Compound  Space group  Method  Nearest neighbours (Pd–Cl) [Å]  Nearest neighbours (Cd–Cl) [Å]  Nearest neighbours (Ag–Cl) [Å]
Ag$_2$CdPdCl$_6$  P1  r²SCAN+rVV10  2.32  2.48  2.57